First-principles data

1. the aqueous cleavage of the Si-C bond of Si(NH2)3-CH2SiH3 (a cluster model of SiCN) by acid hydrolysis with H3O⁺, 3 further explicit waters, etchant at 1 mol/L, associative path: PBE0-D3(BJ)/SMD//B3LYP-D4 (remark: this method missed its lab check; probably overstates the barrier, as another protonated group would leave first) Gibbs energy barrier at 25 °C (largest rise from the reactants or any minimum reached first) 134.3 kJ/mol, log10 of the Eyring rate per bond in s⁻¹ (25 °C, 1 mol/L of etchant) -10.7
2. rutile TiO2 with 1 Ti replaced by Ge in a supercell of 8 formula units, (101) film clamped to the lattice of IrO2, space group P-1, the ideal rutile cell's axes: GGA-PBEsol (remark: the same calculation in r2SCAN+rVV10 missed its lab check; r2SCAN+rVV10 missed a lab check of how strain shifts anatase's soft mode; undoped rutile TiO2 comes out much too soft) soft-mode frequency along a 74 cm-1, soft-mode frequency along b 74 cm-1, soft-mode frequency along c 100 cm-1, soft-mode share of the ionic permittivity along a 0.26, soft-mode share of the ionic permittivity along b 0.25, soft-mode share of the ionic permittivity along c 0.50
3. α-quartz SiO2 in P3221, interstitial Cu, in the lowest form on its migration path: GGA-PBEsol (remark: not checked against measurements) relaxation volume (charge +1, Fermi level at the valence band top) 6.9 Å³, relaxation volume (charge +1, Fermi level at the conduction band bottom) 19.4 Å³
4. CH3C(CH2)(CH3)N on Si-terminated hexagonal MoSi2(10-11): rev-vdW-DF2 (remark: this method missed its lab check) formation energy (against CH4(g), NH3(g) and H2(g)) 2.35 eV
5. amorphous In-Zn oxide (In:Zn = 1:3), In atom (bonded to 6 O; to 4 O without the defect; 3.99 Å from the defect) at interstitial H (charge -1; as H on metal; nearest metals Zn at 1.7 Å, Zn at 1.7 Å, Zn at 2.6 Å, Zn at 2.6 Å and Zn at 2.7 Å): HSE06 on r²SCAN geometries (remark: such values missed their lab check, which had only other elements; a learned potential made the glass; usually not the lowest form at this charge; the sign means little, as η is near 1) quadrupole coupling C_Q of ¹¹⁵In -194 MHz
6. amorphous-phase Al2SiO5, one triplet O2 molecule, at one cell's bottleneck, in a ring of 3 Al, 4 Si and 7 O atoms, centred 1.56 Å from the nearest atom of the undisturbed glass, closest contact O to O 2.28 Å, at the transition state: r²SCAN+rVV10 (remark: a learned potential made the glass; bonds of the glass change; the search can miss sites where the gas takes an electron or reacts) harmonic wavenumber of the guest with the glass held still (highest mode) 1570 cm-1, harmonic wavenumber of the guest with the glass held still (2nd highest mode) 340 cm-1, harmonic wavenumber of the guest with the glass held still (3rd highest mode) 320 cm-1, harmonic wavenumber of the guest with the glass held still (4th highest mode) 230 cm-1, harmonic wavenumber of the guest with the glass held still (5th highest mode) 160 cm-1
7. gas-phase dissociation ZnH(iPr) → ZnH + iPr: B2GP-PLYP-D3(BJ)//ωB97X-D3(BJ) (remark: not checked against measurements) bond dissociation energy at 0 K 2.63 eV
8. clean Si0.75Ge0.25(001) 2x1, reaction GeH4(g) → GeH3* + H* (dissociative adsorption) at the two atoms of one dimer (bare Si and bare Si), 2.41 nm² cell: HSE06-D3(BJ)//r²SCAN+rVV10 (remark: r2SCAN+rVV10 missed its lab check on barriers; one random arrangement of the alloy) activation barrier (from the adsorbed state) 0.54 eV, transition-state energy (relative to the separated reactants) -0.15 eV, reverse barrier 2.26 eV, overall barrier (largest rise from any state to a later one) 0.54 eV
9. β-Ga2O3 in C2/m, interstitial C, net spin 1 μB at charge -1 and 0 μB at charge -2: r²SCAN (remark: such values missed their lab check) relaxation energy (charge -1, from the geometry of charge -2) 1.07 eV, Huang Rhys factor (charge -1, from the geometry of charge -2) 22, effective phonon energy (charge -1, along the -1/-2 configuration coordinate) 42 meV, relaxation energy (charge -2, from the geometry of charge -1) 1.11 eV, Huang Rhys factor (charge -2, from the geometry of charge -1) 21, effective phonon energy (charge -2, along the -1/-2 configuration coordinate) 46 meV
10. single oxygen vacancy near the interface between (100)-oriented orthorhombic Hf0.5Zr0.5O2 and the amorphous SiO2 beneath it, 3.3 Å into the amorphous SiO2 from interface 2, at a site bonded to 2 Si: HSE (remark: one site in one model; a metastable level; this method missed its lab check; includes rebonding) vertical level above valence band of orthorhombic Hf0.5Zr0.5O2 (charge +1 to 0) 3.13 eV, relaxation energy after the vertical transition (charge +1 to 0) 2.33 eV, mass-weighted displacement ΔQ between the charge states (+1/0) 3.5 amu^½ Å
11. gaseous SnMe3(CH2SiMe3), name: trimethyl(trimethylsilylmethyl)tin: ωB97X-D3(BJ) Sn-C distance (center to ligand) 2.137 Å, smallest C-Sn-C angle 108 degrees, largest C-Sn-C angle 113 degrees
12. gas-phase dissociative electron attachment e⁻ + Te(vinyl)Cl → Te(vinyl) + Cl⁻: PBE0-D3(BJ)//ωB97X-D3(BJ) (remark: not checked against measurements) thermochemical threshold energy at 0 K -0.90 eV
13. H/Al3Sc(111) (Al/Sc termination, Cl precoverage 8.6 nm⁻²), 1.16 nm² cell: r²SCAN+rVV10//rev-vdW-DF2 (remark: the same calculation in rev-vdW-DF2 missed its lab check on clean surfaces) formation energy (against H2(g)) -0.38 eV, change in adsorption energy from the clean surface (positive if weaker) 0.12 eV
14. H-terminated Ge(110) except at the reaction site, reaction GeCl4(g) → GeCl3* + Cl* (dissociative adsorption) at two bonded surface atoms (bare Ge and bare Ge), 1.36 nm² cell: RPBE//r²SCAN+rVV10 (remark: not checked against measurements) adsorption energy before reaction (negative if bound) 0.25 eV, reaction energy (from the separated reactants to the product) -0.94 eV
15. clean W(110), reaction SiH3(NSi2H6) → SiH2(NSi2H6)* + H* at a full inhibitor layer of (dimethylamino)trimethylsilane (bound by SiMe3(NMe2) → SiC5H14N* + ½ H2; 2.0 per nm²), 1.48 nm² cell: rev-vdW-DF2//r²SCAN+rVV10 (remark: not checked against measurements; the inhibitors move aside, over an unknown barrier) transition-state energy (relative to the separated reactants) -2.43 eV, activation barrier (from the adsorbed state) 0.01 eV, shift of the transition-state energy by the inhibitor (inhibited less uninhibited surface, each at its best site) 3.56 eV, reaction energy (from the separated reactants to the adsorbed products) -2.76 eV
16. In-Ga-Zn oxide (amorphous, 4:2:3 metal atomic ratio), O atom (neighbours Ga at 1.93 Å (which has 3 O), Ga at 1.96 Å (4 O), Zn at 1.99 Å (4 O), In at 2.26 Å (5 O); 2.81 Å from the defect) at an O vacancy holding one H (charge +1; as H on metal; the missing O was bonded to 1 In, 1 Ga and 2 Zn; nearest metals Ga at 1.7 Å, Zn at 2.1 Å, In at 2.5 Å, Zn at 2.8 Å and Zn at 3.5 Å): r²SCAN (remark: such values missed their lab check; a learned potential made the glass) quadrupole coupling C_Q of ¹⁷O 4.18 MHz, field-gradient asymmetry η 0.66
17. bare RuAl(110), surface Ru atom (bonded to 6 Al and 4 Ru, and to Cl of the adsorbate; 0.1 Å above the adsorbate-free surface's top heavy atom; one of 3 alike) beside reacted GeCl4 (split into ClGe (on Ru) and 3 × Cl (on Al and Ru)), coverage 1.00 per nm²: r²SCAN on r²SCAN+rVV10 geometries (remark: other products may be lower) Bader charge of Ru (ground state) -1.52 e, Bader charge of Ru (with the core hole, counting its charge) -1.39 e, range of the initial-state Ru 3d5/2 shifts over the like atoms (highest less lowest) 0.07 eV
18. baddeleyite (ZrO2), Ru substitutional on Zr: HSE (remark: not converged with the cell's size; less sure for a partly filled d or f shell; a charge may not be stable; the carriers may be the host's own; the host's gap may be too narrow) transition level above valence band (+3/+2) 0.10 eV, transition level below conduction band (+3/+2) 5.17 eV
19. NiHF → NiF + H (gas phase): CCSD(T)//ωB97X-D3(BJ) (remark: not checked against measurements) bond dissociation energy at 0 K 2.79 eV
20. gas-phase dissociative ionization e⁻ + SnCpMe3 → SnMe3⁺ + Cp + 2 e⁻: B2GP-PLYP-D3(BJ)//ωB97X-D3(BJ) (remark: not checked against measurements) thermochemical threshold energy at 0 K 8.85 eV
21. NH-covered N-terminated ε-TaN(10-11) surface, 1.12 nm² cell: rev-vdW-DF2 work function (0.9 per nm²) 4.10 eV, mean Bader charge per adsorbate (0.9 per nm²) -1.07 e, work function (3.6 per nm²) 3.67 eV, mean Bader charge per adsorbate (3.6 per nm²) -1.06 e, work function (4.5 per nm²) 3.85 eV, mean Bader charge per adsorbate (4.5 per nm²) -1.02 e
22. the reaction CH3OH* → CH3* + OH* on Mo(321): harmonic transition-state theory on rev-vdW-DF2 (remark: this method missed its lab check on barriers) log10 of the forward rate constant in s⁻¹ (200 °C) 6.3, log10 of the forward rate constant in s⁻¹ (300 °C) 7.7, log10 of the forward rate constant in s⁻¹ (400 °C) 8.6, log10 of the backward rate constant in s⁻¹ (300 °C, per site at unit coverages) -13.4, log10 of the reaction probability per collision from the gas (300 °C) -0.3
23. one adsorbed Co atom on a (100)-oriented Cu substrate compressed by 1.5% along both in-plane directions: transition-state theory on r²SCAN+rVV10 (remark: not checked against measurements) rate per path of hopping in the easiest direction (25 °C) 480 s⁻¹, rate per path of hopping in the easiest direction (100 °C) 47000 s⁻¹, rate per path of hopping in the easiest direction (250 °C) 8.6e+06 s⁻¹, rate per path of hopping in the easiest direction (400 °C) 1.5e+08 s⁻¹
24. adsorbed CH3N(CH)CH2CH2N(CH2)CH3 on Al/Co-terminated CoAl(110): rev-vdW-DF2 (remark: some starts fell apart, so it may be short-lived) net Bader charge on the adsorbate -1.26 e, work function change on adsorption (one adsorbate per 0.91 nm²) -1.85 eV, highest harmonic wavenumber of the adsorbate 3031 cm-1